Simulation summary

Crystal, Space group, Case, Theory, Remark, Surface formation energy [J/m2], measured
(0001) ThCd3 surface, "P63/mmc, #194", slab thickness = 4.9 Å, PET-MAD-S 1.6 (machine-learned potential), -, 1.0, -
4H-Ag, P63/mmc, "(0001) surface, 11.8 Å film", CHGNet 0.3.0 (machine-learned potential), -, 0.5, Ag (phase not stated): mean surface energy 1.12 J/m² (at melting point)
Ti2SiGe3, C2, "(100) surface, 8.7 Å film", rev-vdW-DF2, doubtful: it includes the strain energy of another functional's geometry, 1.5, -
(110) α-KBH4 surface, "F-43m, #216", slab thickness = 9.4 Å, PBE, -, 0.2, -